At the scalar-relativistic PBE0 level, an isolated H⁰–V⁰ atom pair (lowest electronic state found, head-on collision, vs. center-of-mass energy) (remark: not checked against measurements) shows a minimum interatomic separation R_min in a collision at 1 eV of 1.119 Å, a minimum interatomic separation R_min in a collision at 3 eV of 1.028 Å, a minimum interatomic separation R_min in a collision at 10 eV of 0.848 Å, a minimum interatomic separation R_min in a collision at 30 eV of 0.640 Å, a minimum interatomic separation R_min in a collision at 100 eV of 0.4354 Å and a minimum interatomic separation R_min in a collision at 300 eV of 0.2803 Å. According to scalar-relativistic MP2, an isolated Te⁰–Lu⁰ atom pair (lowest electronic state found, head-on collision, vs. center-of-mass energy) (remark: not checked against measurements) has a minimum interatomic separation R_min in a collision at 1 eV of 2.002 Å, a minimum interatomic separation R_min in a collision at 3 eV of 1.930 Å, a minimum interatomic separation R_min in a collision at 10 eV of 1.770 Å, a minimum interatomic separation R_min in a collision at 30 eV of 1.542 Å, a minimum interatomic separation R_min in a collision at 100 eV of 1.247 Å and a minimum interatomic separation R_min in a collision at 300 eV of 0.984 Å. According to scalar-relativistic r2SCAN, an isolated pair of neutral Ca and W atoms (lowest electronic state found, head-on collision, by centre-of-mass energy) (remark: not checked against measurements) has a minimum interatomic separation R_min in a collision at 300 eV of 0.842 Å, a minimum interatomic separation R_min in a collision at 1000 eV of 0.611 Å and a minimum interatomic separation R_min in a collision at 3000 eV of 0.4351 Å. At the scalar-relativistic LDA level, an isolated pair of neutral As and Ru atoms (lowest electronic state found, head-on collision, by centre-of-mass energy) (remark: not checked against measurements) shows a minimum interatomic separation R_min in a collision at 1 eV of 1.657 Å, a minimum interatomic separation R_min in a collision at 3 eV of 1.609 Å, a minimum interatomic separation R_min in a collision at 10 eV of 1.495 Å, a minimum interatomic separation R_min in a collision at 30 eV of 1.327 Å, a minimum interatomic separation R_min in a collision at 100 eV of 1.096 Å and a minimum interatomic separation R_min in a collision at 300 eV of 0.863 Å. According to scalar-relativistic r2SCAN, an isolated N⁰–Pt⁰ atom pair (lowest electronic state found, head-on collision, vs. center-of-mass energy) (remark: not checked against measurements) has a minimum interatomic separation R_min in a collision at 300 eV of 0.671 Å, a minimum interatomic separation R_min in a collision at 1000 eV of 0.4704 Å and a minimum interatomic separation R_min in a collision at 3000 eV of 0.3165 Å. At the scalar-relativistic ωB97M-V level, an isolated B⁰–V⁰ atom pair (lowest electronic state found, head-on collision, vs. center-of-mass energy) (remark: not checked against measurements) shows a minimum interatomic separation R_min in a collision at 1 eV of 1.370 Å, a minimum interatomic separation R_min in a collision at 3 eV of 1.269 Å, a minimum interatomic separation R_min in a collision at 10 eV of 1.092 Å, a minimum interatomic separation R_min in a collision at 30 eV of 0.903 Å, a minimum interatomic separation R_min in a collision at 100 eV of 0.692 Å and a minimum interatomic separation R_min in a collision at 300 eV of 0.4966 Å. According to scalar-relativistic PBE0, an isolated He⁰–In⁰ atom pair (lowest electronic state found, head-on collision, vs. center-of-mass energy) (remark: not checked against measurements) has a minimum interatomic separation R_min in a collision at 1 eV of 1.856 Å, a minimum interatomic separation R_min in a collision at 3 eV of 1.524 Å, a minimum interatomic separation R_min in a collision at 10 eV of 1.201 Å, a minimum interatomic separation R_min in a collision at 30 eV of 0.936 Å, a minimum interatomic separation R_min in a collision at 100 eV of 0.660 Å and a minimum interatomic separation R_min in a collision at 300 eV of 0.4521 Å. At the scalar-relativistic PBE0 level, an isolated pair of neutral C and O atoms (lowest electronic state found, head-on collision, by centre-of-mass energy) (remark: not checked against measurements) shows a minimum interatomic separation R_min in a collision at 1 eV of 0.824 Å, a minimum interatomic separation R_min in a collision at 3 eV of 0.808 Å, a minimum interatomic separation R_min in a collision at 10 eV of 0.762 Å, a minimum interatomic separation R_min in a collision at 30 eV of 0.679 Å, a minimum interatomic separation R_min in a collision at 100 eV of 0.542 Å and a minimum interatomic separation R_min in a collision at 300 eV of 0.3822 Å. According to scalar-relativistic PBE0, an isolated pair of neutral Mn and Lu atoms (lowest electronic state found, head-on collision, by centre-of-mass energy) (remark: not checked against measurements) has a minimum interatomic separation R_min in a collision at 1 eV of 1.970 Å, a minimum interatomic separation R_min in a collision at 3 eV of 1.756 Å, a minimum interatomic separation R_min in a collision at 10 eV of 1.496 Å, a minimum interatomic separation R_min in a collision at 30 eV of 1.273 Å, a minimum interatomic separation R_min in a collision at 100 eV of 1.033 Å and a minimum interatomic separation R_min in a collision at 300 eV of 0.830 Å. At the scalar-relativistic ωB97M-V level, an isolated pair of neutral N and Na atoms (lowest electronic state found, head-on collision, by centre-of-mass energy) (remark: not checked against measurements) shows a minimum interatomic separation R_min in a collision at 1 eV of 1.609 Å, a minimum interatomic separation R_min in a collision at 3 eV of 1.469 Å, a minimum interatomic separation R_min in a collision at 10 eV of 1.181 Å, a minimum interatomic separation R_min in a collision at 30 eV of 0.892 Å, a minimum interatomic separation R_min in a collision at 100 eV of 0.639 Å and a minimum interatomic separation R_min in a collision at 300 eV of 0.4517 Å. At the scalar-relativistic ωB97M-V level, an isolated pair of neutral Fe and Ge atoms (lowest electronic state found, head-on collision, by centre-of-mass energy) (remark: not checked against measurements) shows a minimum interatomic separation R_min in a collision at 1 eV of 1.761 Å, a minimum interatomic separation R_min in a collision at 3 eV of 1.662 Å, a minimum interatomic separation R_min in a collision at 10 eV of 1.467 Å, a minimum interatomic separation R_min in a collision at 30 eV of 1.248 Å, a minimum interatomic separation R_min in a collision at 100 eV of 0.996 Å and a minimum interatomic separation R_min in a collision at 300 eV of 0.771 Å. According to scalar-relativistic MP2, an isolated Rh⁰–Ba⁰ atom pair (lowest electronic state found, head-on collision, vs. center-of-mass energy) (remark: not checked against measurements) has a minimum interatomic separation R_min in a collision at 30 eV of 1.435 Å, a minimum interatomic separation R_min in a collision at 100 eV of 1.203 Å and a minimum interatomic separation R_min in a collision at 300 eV of 0.976 Å. According to scalar-relativistic LDA, an isolated pair of neutral Cu and Hg atoms (lowest electronic state found, head-on collision, by centre-of-mass energy) (remark: not checked against measurements) has a minimum interatomic separation R_min in a collision at 1 eV of 1.947 Å, a minimum interatomic separation R_min in a collision at 3 eV of 1.824 Å, a minimum interatomic separation R_min in a collision at 10 eV of 1.622 Å, a minimum interatomic separation R_min in a collision at 30 eV of 1.399 Å, a minimum interatomic separation R_min in a collision at 100 eV of 1.136 Å and a minimum interatomic separation R_min in a collision at 300 eV of 0.895 Å. At the scalar-relativistic LDA level, an isolated Be⁰–Ta⁰ atom pair (lowest electronic state found, head-on collision, vs. center-of-mass energy) (remark: not checked against measurements; lacks spin-orbit coupling, which matters here) shows a minimum interatomic separation R_min in a collision at 1 eV of 1.638 Å, a minimum interatomic separation R_min in a collision at 3 eV of 1.491 Å, a minimum interatomic separation R_min in a collision at 10 eV of 1.258 Å, a minimum interatomic separation R_min in a collision at 30 eV of 1.025 Å and a minimum interatomic separation R_min in a collision at 100 eV of 0.786 Å. According to scalar-relativistic PBE0, an isolated pair of neutral Ne and Nb atoms (lowest electronic state found, head-on collision, by centre-of-mass energy) (remark: not checked against measurements) has a minimum interatomic separation R_min in a collision at 1 eV of 1.953 Å, a minimum interatomic separation R_min in a collision at 3 eV of 1.722 Å, a minimum interatomic separation R_min in a collision at 10 eV of 1.463 Å, a minimum interatomic separation R_min in a collision at 30 eV of 1.200 Å, a minimum interatomic separation R_min in a collision at 100 eV of 0.903 Å and a minimum interatomic separation R_min in a collision at 300 eV of 0.679 Å. According to scalar-relativistic CCSD(T), an isolated P⁰–Bi⁰ atom pair (lowest electronic state found, head-on collision, vs. center-of-mass energy) (remark: not checked against measurements) has a minimum interatomic separation R_min in a collision at 300 eV of 0.853 Å and a minimum interatomic separation R_min in a collision at 1000 eV of 0.609 Å.